Simulation summary

At the optB88-vdW level, Cd₂OTe (I4̄2d) (+3% biaxial strain in the (001) plane) shows a density of states within about 0.2 eV of the Fermi level of 0.176 states/eV per atom.
At the DFT (r2SCAN) level, Pd8TeS (P-4) (-2.4% biaxial strain in the (001) plane) shows a density of states within about 0.2 eV of the Fermi level of 0.452 states/eV per atom, an energy relative to the unstrained cell of 6.991 meV/atom and a mean in-plane stress, positive in tension of -2.763 GPa.
According to HSEsol, the Ru-Pt-Al compound RuPtAl₂ (P4/mmm) has a density of states within about 0.2 eV of the Fermi level of 0.113 states/eV per atom.
According to DFT (LDA), the Mg-Ti-Ru-Ir compound MgTiRuIr (F4̄3m) (-1% biaxial strain in the (111) plane) has a density of states within about 0.2 eV of the Fermi level of 0.703 states/eV per atom and a mean Fermi velocity of 4.419 10⁵ m/s.
At the PBEsol+SOC level, YCu2Al (R-3m) shows a density of states within about 0.2 eV of the Fermi level of 0.430 states/eV per atom and a mean Fermi velocity of 5.959 10⁵ m/s.
According to DFT (r2SCAN), hafnium tantalum arsenide (Hf₃TaAs) (Pm3̄m) has a density of states within about 0.2 eV of the Fermi level of 0.531 states/eV per atom.
At the r2SCAN+SOC level, magnesium zirconium rhodium germanide (Mg₂ZrRh₄Ge) (P4/mmm) shows a density of states within about 0.2 eV of the Fermi level of 0.254 states/eV per atom.
According to BEEF-vdW, iron lead germanide (Fe₃PbGe₂) (P6̄m2) has a density of states within about 0.2 eV of the Fermi level of 0.712 states/eV per atom, a spin polarisation near the Fermi level of -10.77 % and a largest spin moment on one atom of 2.277 μB.